Simulation summary

MgGeB2O6 (R-3, #148)
functional: DFT-HSE06
κph at room temperature along the most thermally conductive direction, from the BTE at the HSE06 level: 20.46 W/(m K)

CaMg3C4O12 (R32, #155), temperature: 300
functional: DFT-HSE06
κph at room temperature along the most thermally conductive direction, from the BTE at the HSE06 level: 4.30 W/(m K)
average lattice thermal conductivity without isotope scattering at room temperature from the Boltzmann transport equation using HSE06: 3.73 W/(m K)
relative contribution of four-phonon processes to the scattering of heat-carrying modes at room temperature, from the Boltzmann transport equation with HSE06: 30.3 %
thermal-conductivity-weighted median phonon mean free path at room temperature from HSE06 BTE calculations: 9.0 nm
κ_lat (a axis, 300 K, HSE06 BTE): 3.40 W/(m K)
HSE06 phonon thermal conductivity in the b direction at room temperature from Boltzmann transport theory: 3.40 W/(m K)

indium gallium oxide InGaO2 (Ima2, #46), temperature: 300, grain: 20
functional: DFT-HSE06
κph at room temperature along the most thermally conductive direction, from the BTE at the HSE06 level: 1.66 W/(m K)
average lattice thermal conductivity without isotope scattering at room temperature from the Boltzmann transport equation using HSE06: 1.43 W/(m K)
relative contribution of four-phonon processes to the scattering of heat-carrying modes at room temperature, from the Boltzmann transport equation with HSE06: 20.8 %
thermal-conductivity-weighted median phonon mean free path at room temperature from HSE06 BTE calculations: 3.5 nm
κ_lat (a axis, 300 K, HSE06 BTE): 1.66 W/(m K)
HSE06 phonon thermal conductivity in the b direction at room temperature from Boltzmann transport theory: 1.26 W/(m K)

silver cadmium aluminum sulfide AgCd2AlS4 (I-42m, #121)
functional: DFT-HSE06
κph at room temperature along the most thermally conductive direction, from the BTE at the HSE06 level: 2.92 W/(m K)
ΔκL/κL from natural to isotopically pure composition (HSE06, 300 K): 0.5 %

SnAsN3 (P21, #4)
functional: DFT-HSE06
κph at room temperature along the most thermally conductive direction, from the BTE at the HSE06 level: 12.29 W/(m K)

Sr2GeSe4 (Ama2, #40), temperature: 300
functional: DFT-HSE06
κph at room temperature along the most thermally conductive direction, from the BTE at the HSE06 level: 0.45 W/(m K)
average lattice thermal conductivity without isotope scattering at room temperature from the Boltzmann transport equation using HSE06: 0.40 W/(m K)
relative contribution of four-phonon processes to the scattering of heat-carrying modes at room temperature, from the Boltzmann transport equation with HSE06: 25.2 %
thermal-conductivity-weighted median phonon mean free path at room temperature from HSE06 BTE calculations: 1.3 nm
κ_lat (a axis, 300 K, HSE06 BTE): 0.37 W/(m K)
HSE06 phonon thermal conductivity in the b direction at room temperature from Boltzmann transport theory: 0.33 W/(m K)

La2TeS2 (P-3m1, #164), temperature: 300
functional: HSE06+D3
κph at room temperature along the most thermally conductive direction, from the BTE at the HSE06 level: 7.13 W/(m K)
average lattice thermal conductivity without isotope scattering at room temperature from the Boltzmann transport equation using HSE06: 6.24 W/(m K)
relative contribution of four-phonon processes to the scattering of heat-carrying modes at room temperature, from the Boltzmann transport equation with HSE06: 8.0 %
thermal-conductivity-weighted median phonon mean free path at room temperature from HSE06 BTE calculations: 40.2 nm
κ_lat (a axis, 300 K, HSE06 BTE): 5.67 W/(m K)
HSE06 phonon thermal conductivity in the b direction at room temperature from Boltzmann transport theory: 5.67 W/(m K)

yttrium scandium selenide YScSe3 (Pnma, #62), temperature: 300
functional: DFT-HSE06
κph at room temperature along the most thermally conductive direction, from the BTE at the HSE06 level: 1.68 W/(m K)
average lattice thermal conductivity without isotope scattering at room temperature from the Boltzmann transport equation using HSE06: 1.49 W/(m K)
relative contribution of four-phonon processes to the scattering of heat-carrying modes at room temperature, from the Boltzmann transport equation with HSE06: 18.0 %
thermal-conductivity-weighted median phonon mean free path at room temperature from HSE06 BTE calculations: 6.4 nm
κ_lat (a axis, 300 K, HSE06 BTE): 1.68 W/(m K)
HSE06 phonon thermal conductivity in the b direction at room temperature from Boltzmann transport theory: 1.50 W/(m K)

strontium calcium oxide SrCa3O4 (C2/m, #12), temperature: 300
functional: DFT-HSE06
κph at room temperature along the most thermally conductive direction, from the BTE at the HSE06 level: 8.84 W/(m K)
average lattice thermal conductivity without isotope scattering at room temperature from the Boltzmann transport equation using HSE06: 7.46 W/(m K)
relative contribution of four-phonon processes to the scattering of heat-carrying modes at room temperature, from the Boltzmann transport equation with HSE06: 7.3 %
thermal-conductivity-weighted median phonon mean free path at room temperature from HSE06 BTE calculations: 33.1 nm
κ_lat (a axis, 300 K, HSE06 BTE): 7.08 W/(m K)
HSE06 phonon thermal conductivity in the b direction at room temperature from Boltzmann transport theory: 8.84 W/(m K)

cubic cadmium telluride, temperature: 300
functional: DFT-HSE06
κph at room temperature along the most thermally conductive direction, from the BTE at the HSE06 level: 6.81 W/(m K)
average lattice thermal conductivity without isotope scattering at room temperature from the Boltzmann transport equation using HSE06: 6.93 W/(m K)
relative contribution of four-phonon processes to the scattering of heat-carrying modes at room temperature, from the Boltzmann transport equation with HSE06: 23.8 %
thermal-conductivity-weighted median phonon mean free path at room temperature from HSE06 BTE calculations: 180.3 nm
κ_lat (a axis, 300 K, HSE06 BTE): 6.81 W/(m K)
HSE06 phonon thermal conductivity in the b direction at room temperature from Boltzmann transport theory: 6.81 W/(m K)
measured: thermal conductivity 0.06 W/(cm K) (300 K)

rhombohedral yttrium oxyfluoride (R-3m, #166)
functional: DFT-HSE06
κph at room temperature along the most thermally conductive direction, from the BTE at the HSE06 level: 7.04 W/(m K)

strontium lead oxide SrPbO2 (P21/m, #11), temperature: 300
functional: HSE06+D3
κph at room temperature along the most thermally conductive direction, from the BTE at the HSE06 level: 8.19 W/(m K)
average lattice thermal conductivity without isotope scattering at room temperature from the Boltzmann transport equation using HSE06: 4.55 W/(m K)
relative contribution of four-phonon processes to the scattering of heat-carrying modes at room temperature, from the Boltzmann transport equation with HSE06: 4.9 %
thermal-conductivity-weighted median phonon mean free path at room temperature from HSE06 BTE calculations: 22.4 nm
κ_lat (a axis, 300 K, HSE06 BTE): 4.00 W/(m K)
HSE06 phonon thermal conductivity in the b direction at room temperature from Boltzmann transport theory: 8.19 W/(m K)